Si, iron interstitial next to zinc on a lattice site, charge -1, spin 3/2, about C3v symmetry, nucleus: Zn with 4 Si at 2.29 to 2.42 Å and 1 Fe at 2.46 Å, part of the defect, 2.46 Å from the atom with the most spin by DD-PBE0 on HSE06 geometries (remark: the isotropic part lacks core polarization) => a_iso(⁶⁷Zn) -2.17 MHz, axial component (A∥ − A_iso)/2 of the ⁶⁷Zn hyperfine tensor -0.61 MHz
monoclinic HfO2, nitrogen interstitial next to a niobium dopant on a hafnium site, charge +2, C1 symmetry, local vibrational mode: the only one by DFT-r2SCAN (remark: its lab check passed, but had no case like this) => harmonic frequency ω 905 cm-1, localised-mode wavenumber in the harmonic approximation for ¹⁵N rather than ¹⁴N on the defect's N site 890 cm-1, harmonic LVM frequency with one ¹⁶O located 1.44 Å from the defect N replaced by ¹⁸O 890 cm-1